Simulation summary

Within r²SCAN, an In atom (bonded to 6 O; to 5 O without the defect; 3.28 Å from the defect) at interstitial H (charge -1; as a hydroxyl; nearest metals Zn at 2.6 Å, Zn at 2.7 Å, Zn at 2.8 Å, In at 2.9 Å and In at 3.3 Å) in amorphous InGaZnO4 (cooled at 270 K/ps) (remark: not checked against measurements; a learned potential made the glass; metals trap two of the electrons, and in HSE06 such forms are almost never as stable as charge +1; includes a lasting rearrangement of the glass; without the cell's charged background, about 0.2 eV higher per unit of positive charge; with the core hole its sign may differ) is found to have an initial-state In 1s binding-energy shift (relative to its element's mean in the defect-free film) of 0.32 eV and an initial-state In 1s binding-energy shift (relative to the same atom without the defect) of -0.25 eV.